## a single Ni adatom on Cu(100) under 3% of biaxial compression
r2SCAN+rVV10 results
energy change on exchange with a top-layer atom: -0.458 eV

## amorphous In-Ga-O with In:Ga = 2:1, 13 O atoms (those within 4 Å of the defect) at interstitial H (charge -1; as H on metal; nearest metals Ga at 1.6 Å, In at 2.5 Å, In at 2.8 Å, In at 3.0 Å and Ga at 3.2 Å)
DFT (r2SCAN) results
remark: not checked against measurements; a learned potential made the glass; usually not the lowest form at this charge; without the cell's charged background, about 0.2 eV higher per unit of positive charge
site-averaged initial-state O 1s CLBE shift relative to the same sites without the defect: -0.18 eV